Calculated properties

Compound	Space group	Case	Functional	Remark	Depth of the valence band maximum below the vacuum level from DD-RSH-CAM [eV]	Electron affinity χ calculated with DD-RSH-CAM [eV]
rhombohedral LuBi₃O₆	R3̄	(101̄0) slab	DD-RSH-CAM, as a correction to r²SCAN	a learned potential puts a cut that couldn't be used 0.12 J/m² lower	5.99	1.65
orthorhombic ZnTcO₃F₃	Pmn2₁	(1 1 0) slab	DD-RSH-CAM, as a correction to r²SCAN+rVV10	-	11.31	5.41
orthorhombic NaLi₂TlP₂O₇	C222₁	(0 0 1) slab	DD-RSH-CAM, as a correction to r²SCAN+rVV10	about 0.5 eV more on a face of like energy	7.22	-0.45
orthorhombic K₂S	Pnma	(0 1 0) slab, atoms: as cut	DD-RSH-CAM, as a correction to r²SCAN+rVV10	-	5.50	0.76
monoclinic SbO(SO₄)F	P2₁/c	(0 1 0) slab	DD-RSH-CAM, as a correction to r²SCAN+rVV10	-	13.04	7.21
hexagonal Na₂Se	P6₃/mmc	(112̄2) slab, against: water	DD-RSH-CAM, as a correction to r²SCAN+rVV10	-	5.84	1.94
hexagonal Mg₄W₃Mo₂N₁₀H₂	P6₃/mmc	(0001) slab	DD-RSH-CAM, as a correction to r²SCAN+rVV10	-	1.57	0.59
rhombohedral Ba₃BeO₄	R3̄c	(0001) slab	DD-RSH-CAM, as a correction to r²SCAN+rVV10	about 1.1 eV less on a face of like energy	5.00	-0.62